Calculated properties

Formula  Symmetry  Case  Functional  Result
TiRuO4  P21/c  -  r²SCAN+U  bulk modulus B 252 GPa
Fe₂O₈PSi  No. 51  -  r²SCAN+U  magnetization M 0.75 μ_B/atom
AsIn₃S₆  No. 5  -  r²SCAN+rVV10  D_calc 4.60 g/cc; formation energy ΔEcp relative to the most competing phases 23 meV atom⁻¹; atomisation energy per atom 3.55 eV atom⁻¹
MnPd₇  No. 225  -  r2SCAN meta-GGA  largest site-resolved magnetic moment 4.27 μ_B; magnetisation μ0M 0.63 T; spin polarization ratio at the Fermi energy (absolute value) 56 %
TiTaMn6  Fm-3m  -  r2SCAN meta-GGA  magnetization M 2.09 μ_B/atom
Mn₂OTi₄  No. 227  no spin  r2SCAN meta-GGA  D_calc 5.95 g/cc; atomisation energy per atom 4.87 eV atom⁻¹; total density of states (TDOS) at EF 0.519 per eV per atom
Mn₃Na₆O₁₀Si₂  No. 1  -  r²SCAN+U, by a search for non-collinear orders  total magnetization from a noncollinear calculation 0.91 μB per formula unit
CuOSc  No. 129  -  r2SCAN meta-GGA  volume 14.2 Å³/atom